Simulation summary

- MnSiAl2 (I4/mmm): DFT (PBEsol) formation energy from the elements -0.1 eV per atom